Computed values

According to HSE06 on r2SCAN geometries, an In atom (neighbours O at 2.06, 2.11, 2.21, 2.30, 2.33 and 2.34 Å; nearest metal Ga at 3.10 Å; 2.89 Å from the defect) at interstitial H (charge 0; as H on metal; nearest metals Zn at 1.7 Å, Ga at 2.1 Å, Ga at 2.6 Å, In at 2.9 Å and In at 3.3 Å) in amorphous InGaZnO4 (cooled at 3 K/ps) (remark: a learned potential made the glass; the structure isn't a minimum in HSE06; this form is never the stable one in HSE06) has a s contribution to the local spin moment in the PAW sphere of -0.002 electrons, a p-projected spin density integrated over the atomic PAW sphere of -0.002 electrons and a l = 2 spin population in the atom's PAW augmentation sphere of -0.001 electrons.